Simulation summary

YZr5Si5O20(PO4) (C222)
functional: r2SCAN
average atomic basin volume of yttrium from Bader analysis: 11.2 Å³
average atomic basin volume of zirconium from Bader analysis: 9.7 Å³
average atomic basin volume of silicon from Bader analysis: 2.8 Å³
average atomic basin volume of phosphorus from Bader analysis: 2.7 Å³
average atomic basin volume of oxygen from Bader analysis: 13.5 Å³